First-principles data

PBEsol run on cubic perovskite CsMgF3, initial space group I4/mcm finished: volume = 14.6 Å³/atom